Ti₂Sn (P6₃/mmc), bismuth-on-tin substitution, 1 out of 12 by DFT-HSE06 => energy of substitution 0.98 eV